ordered In₀.₅Al₂.₅PBi₂ (space group No. 8) by PBEsol => calculated energy band gap 0.00 eV
ordered Sc₀.₂In₀.₄Al₀.₄N (space group No. 160), R3m chemical order, 20% hetero-pairs by PET-OMat-S (machine-learned potential) => cell volume per atom 13.6 Å³ per atom
MoBr4 (space group C2/m), +1.6% uniaxial strain along [001] by HSE06 => largest atomic spin magnetic moment 0.964 μ_B
Ti2MoGe2Si4 (space group C222), +1.5% biaxial strain in the (100) plane by r2SCAN => cell volume per atom 14.7 Å³ per atom